Calculated properties

RPBE run on MgCo (111) surface (#227), slab: large finished: RPBE adsorption energy of C = 1.50 eV, RPBE adsorption energy of O = -1.51 eV, RPBE adsorption energy of C relative to that of O = 3.011 eV
RPBE run on Ba₃Zn₄ (010) surface (#63) (remark: relaxed again to a volume 9% larger than its try's) finished: RPBE adsorption energy of C = 2.79 eV
RPBE run on antiperovskite Sr₃PbO (#221) (remark: +4.04 eV on another face) finished: RPBE adsorption energy of C = 3.75 eV
RPBE run on CsTl₃Sn (110) surface (#63) (remark: relaxed again to an a axis 6% longer than its try's) finished: RPBE adsorption energy of C = 4.86 eV
RPBE run on Y2Zn2Te (R-3m), (01-15) surface finished: RPBE adsorption energy of C = 1.78 eV, RPBE adsorption energy of O = -2.01 eV, RPBE adsorption energy of C relative to that of O = 3.79 eV
RPBE run on CrCoSi (101) surface (#62), slab: large finished: RPBE adsorption energy of C = 1.56 eV, RPBE adsorption energy of O = -1.01 eV, RPBE adsorption energy of C relative to that of O = 2.564 eV
RPBE run on Cu₂SiSeS₂ (100) surface (#44) finished: RPBE adsorption energy of C = 4.00 eV
RPBE run on Mg9Ge5 (P63/m), (11-23) surface finished: RPBE adsorption energy of C = 2.78 eV
RPBE run on ZrFe3Ge2 (Pmmn), (011) surface, slab: large finished: RPBE adsorption energy of C = 0.57 eV, RPBE adsorption energy of O = -2.96 eV, RPBE adsorption energy of C relative to that of O = 3.54 eV
RPBE run on ScIrSb (Pnma), (101) surface, slab: large finished: RPBE adsorption energy of C = 1.07 eV, RPBE adsorption energy of O = -0.98 eV, RPBE adsorption energy of C relative to that of O = 2.051 eV
RPBE run on Fe₆Ga₅ (40-3) surface (#12), slab: large finished: RPBE adsorption energy of C = 1.74 eV, RPBE adsorption energy of O = -0.56 eV, RPBE adsorption energy of C relative to that of O = 2.296 eV
RPBE run on Er2Rh2Al (Immm), (001) surface finished: RPBE adsorption energy of C = 2.60 eV
RPBE run on rhodium diselenide (101) surface (#62) finished: RPBE adsorption energy of C = 3.43 eV
RPBE run on TaW₈ (#139) (remark: +0.62 eV on another face) finished: RPBE adsorption energy of C = 0.96 eV
RPBE run on MgRhIn₄ (110) surface (#140) finished: RPBE adsorption energy of C = 3.56 eV
RPBE run on Ni₁₂P₅ (101) surface (#87) finished: RPBE adsorption energy of C = 2.274 eV, RPBE Ead(CH₃) = 0.47 eV, RPBE adsorption energy of C relative to that of CH₃ = 1.80 eV
RPBE run on indium monoarsenide (110) surface finished: RPBE adsorption energy of C = 4.61 eV
RPBE run on In₃AlAs₄ (100) surface (#215) (remark: relaxed again to a volume 8% larger than its try's) finished: RPBE adsorption energy of C = 4.05 eV
RPBE run on NbSn₂ (011) surface (#70) finished: RPBE adsorption energy of C = 3.03 eV
RPBE run on Ce₄Ni₃Ga (001) surface (#25), slab: large finished: RPBE adsorption energy of C = 1.75 eV, RPBE adsorption energy of O = -2.06 eV, RPBE adsorption energy of C relative to that of O = 3.81 eV
RPBE run on Ba₂Zn₄SnSi₃ (103) surface (#99) finished: RPBE adsorption energy of C = 2.82 eV
RPBE run on Sc₅ZrCo₄ (001) surface (#123), slab: large finished: RPBE adsorption energy of C = 0.51 eV, RPBE adsorption energy of O = -2.84 eV, RPBE adsorption energy of C relative to that of O = 3.349 eV
RPBE run on FePd8 (I4/mmm), (301) surface, slab: large finished: RPBE adsorption energy of C = 2.512 eV, RPBE Ead(CH₃) = 0.96 eV, RPBE adsorption energy of C relative to that of CH₃ = 1.55 eV
RPBE run on Mn₄C (100) surface (#221) (remark: relaxed again to a volume 11% smaller than its try's) finished: RPBE adsorption energy of C = 0.87 eV